Computed values

(010) In<sub>4</sub>AlP<sub>2</sub>Sb<sub>3</sub> surface (space group Cm), 8.7 Å film by SevenNet-l3i5 (machine-learned potential) -> surface formation energy 0.4 J/m²